DFT results

Pb3Mg2Se5 (space group R-3m), +1% biaxial strain in the (11-20) plane | r2SCAN | energy relative to the unstrained cell: 1.508 meV/atom | mean in-plane stress, positive in tension: 0.956 GPa